r2SCAN on HSE06 geometries run on monoclinic hafnium oxide, molybdenum on the hafnium site, defect charge -1, electron spin 3/2, point symmetry ~C1 finished: sum of Hf atomic spin populations = 0.09 electrons, sum of Mo atomic spin populations = 2.40 electrons, sum of O atomic spin populations = 0.52 electrons
PBEsol on HSE06 geometries run on hafnium silicate (HfSiO4) (space group No. 141), missing silicon atom, net charge -3, electron spin 1/2, roughly Cs local symmetry (remark: this charge is never the stable one) finished: sum of Hf atomic spin populations = -0.01 electrons, sum of O atomic spin populations = 0.99 electrons, sum of Si atomic spin populations = 0.01 electrons
hybrid DFT (HSE06) run on HZO (HfZrO4) (space group No. 7), titanium on the hafnium site, spin-1/2 center of approximate C1 symmetry in the +1 charge state, polar o-phase, Hf and Zr ordered on alternate (001) planes (remark: a lower, rearranged state exists) finished: sum of Hf atomic spin populations = -0.01 electrons, sum of O atomic spin populations = 1.06 electrons, sum of Ti atomic spin populations = -0.04 electrons, sum of Zr atomic spin populations = -0.01 electrons